Calculated properties

crystal; space group; system; method; remark; result; observed
Ba2CaWO6; C2/m; +2% uniaxial strain along [001]; DFT-r2SCAN; -; "lattice parameter along the a axis 10.32 Å; unit-cell parameter b 5.892 Å; c-axis lattice parameter 6.081 Å; calculated density 6.598 g/cm^3; average nearest-neighbour interatomic distance 2.136 Å; shortest Ba–neighbor distance in the first coordination shell 2.789 Å"; -
orthorhombic bismuth niobate; No. 36; +0.75% uniaxial deformation along [010]; DFT-r2SCAN; -; "lattice parameter along the a axis 3.911 Å; unit-cell parameter b 15.21 Å; c-axis lattice parameter 5.642 Å; calculated density 7.239 g/cm^3; average nearest-neighbour interatomic distance 2.016 Å; shortest Bi–neighbor distance in the first coordination shell 2.262 Å"; unstrained BiNbO4 (phase not stated): density = 7.297 g/cm³ (from XRD lattice parameters)
trigonal InAl2PAs2; No. 156; -; DFT-r2SCAN; -; "lattice parameter along the a axis 4.060 Å; c-axis lattice parameter 9.986 Å; calculated density 4.072 g/cm^3; average nearest-neighbour interatomic distance 2.444 Å; shortest In–neighbor distance in the first coordination shell 2.565 Å; maximum distance from In to its first-shell neighbors 2.632 Å"; -
tetragonal magnesium chloride; No. 122; -; DFT-PBEsol; doubtful; "lattice parameter along the a axis 6.051 Å; c-axis lattice parameter 10.10 Å; calculated density 1.710 g/cm^3"; MgCl2 (hexagonal, R-3m): density = 2320 kg/m³, or 2.32 g/cm³ (298 K)